cubic ScHfLaKO6 [F-43m] by PBEsol → volume per atom 13.6 A^3/atom
CoCu2Al [Immm], -0.75% biaxial strain in the (001) plane by PBEsol → volume per atom 11.4 A^3/atom
HfTiO4 [Pnc2] by RPBE → volume per atom 11.8 A^3/atom
rhombohedral ordered MgS0.8Te0.2 [R3m] by PBEsol → volume per atom 24.4 A^3/atom